DFT results

YScFe4 in F-43m was studied in PBE+rVV10L, where its DOS within ~0.2 eV of E_F equals 0.822 states/eV per atom, its spin polarization P close to the Fermi level equals 11.50 % and its largest local spin magnetic moment μ_spin equals 1.651 μB. Nb3Au in Pm-3n (-3% uniaxial strain along [111], other dimensions held) was studied in DFT-r2SCAN (remark: doubtful: the average over energy may be far from the value at the Fermi level itself, and can even change the other way), where its DOS within ~0.2 eV of E_F equals 1.327 states/eV per atom. Within DFT-PBEsol, FeIr3PtNi3 in P-4m2 is found to have a mean atomic volume of 12.5 Å³/atom. SnMgO2 in P4/nmm was studied in MACE-MPA-0 (machine-learned potential) (remark: doubtful: it includes the strain energy of another functional's geometry), where its E_f equals -1.95 eV per atom. Within DFT-r2SCAN, pyrite-type PdAs2 is found to have a wavenumber of the lowest-lying optical phonon at the Brillouin zone centre (negative if imaginary) of 98.81 cm-1. Ni3Cu7Sn3 in P6_3 was studied in DFT-PBE, where its mean atomic volume equals 13.8 Å³/atom. A 2D sheet of MoSSe (-0.75% in-plane uniaxial strain perpendicular to the shortest lattice vector) was studied in DFT-PBE, where its effective mass of electrons equals 0.52 m_0. Within DFT-PBE, Y2TiAlO6 in P4/mmm is found to have a wavenumber of the lowest-lying optical phonon at the Brillouin zone centre (negative if imaginary) of -113.1 cm-1. InGaSe2 in P63mc was studied in PBE+D3(BJ), where its mean atomic volume equals 26.9 Å³/atom. YSc2N3 in Immm (+0.5% uniaxial strain along [100]) was studied in DFT-PBEsol, where its wavenumber of the lowest-lying optical phonon at the Brillouin zone centre (negative if imaginary) equals 138.7 cm-1. Within MACE-MPA-0 (machine-learned potential), Ca2Bi2O5 in P21/c is found to have a bulk modulus B_0 of 45 GPa. Within DFT-PBEsol, Ga5InN6 in R3 is found to have a computed bandgap of 1.34 eV. Heusler Co2VSi was studied in WC, where its total magnetic moment per atom equals 0.67 Bohr magnetons per atom. ZnSnO2 in Imma was studied in PBE+D3(BJ), where its computed minimum direct energy gap equals 1.651 eV. GeSi2C3 in I-4m2 (using the PbSi2C3 cell parameters) was studied in DFT-PBEsol, where its computed minimum direct energy gap equals 2.010 eV. Within PW91, PbSnTe2 in P4/mmm is found to have a bulk modulus B_0 of 41 GPa.